DFT results

| crystal | case | theory | remark | lower limit of log10 of the uptake-rate ratio Cu(111)/HfO$_{2}$ at 350 °C | upper bound of log_10(r_Cu(111)/r_HfO$_{2}$), r = uptake rate, at 350 °C |
|---|---|---|---|---|---|
| clean Cu(111) surface versus an a-HfO$_{2}$ surface with 6.7 OH groups per nm² | initial uptake of tetrakis(tert-butoxo)hafnium after the inhibitor pyridine (100 Pa; a full layer wherever it stays), precursor gas at 10 Pa | transition-state theory on r2SCAN+rVV10 (no better than guessing on published processes) | this method missed its lab check on sticking probabilities; first steps on ideal surfaces, not a film's selectivity; one patch of a glass that a learned potential made; the limits are for a further step that takes 1 s or no time; this approach missed its lab check on selectivity; uptake on Cu(111) is rough | -3.9 | -0.2 |